Task: estimate the PBEsol result for a substitutional Pt impurity at the Co site (PtCo) in HfCo₂ (space group Fd3̄m) (on 1 of 16 sublattice sites).
Answer: density of states within about 0.4 eV of the Fermi level 1.275 states/eV per atom